Computed values

Al3Ti (space group No. 139), H–vacancy complex (H(i)–V(Ti)), D0_22 structure; DFT-r2SCAN (remark: not checked against measurements); relative formation energy of H (most stable site = 0) under extreme Al-rich conditions, at which a native defect forms at no energy cost 0.54 eV; relative formation energy of H (most stable site = 0) under extreme Ti-rich conditions, at which a native defect forms at no energy cost 2.53 eV; relative formation energy of H (most stable site = 0) at chemical potentials midway between the two limits 1.53 eV
monoclinic HfO2 (space group P21/c), Sc on Hf's site next to interstitial Cu, charge -1, spin 1/2, about C1 symmetry, nucleus: O with 4 Hf at 2.09 to 2.30 Å and 1 Cu at 2.27 Å, 2.27 Å from the atom with the most spin; r²SCAN on HSE06 geometries (remark: this charge is never the stable one; in a test radical the isotropic part was over 25% off the all-electron value); isotropic ¹⁷O hyperfine constant A_iso -56.9 MHz; ¹⁷O dipolar hyperfine coupling T (A∥ = a_iso + 2T) -10.4 MHz